First-principles data

- CuBiSbCl (P3m1, No. 156), on the lattice of CuBiAsCl: PBE+D3(BJ) theoretical band gap 0.00 eV
- Al₂AsPO₈ (P222, No. 16), -1.6% biaxial strain in the (100) plane: optB88-vdW theoretical band gap 3.55 eV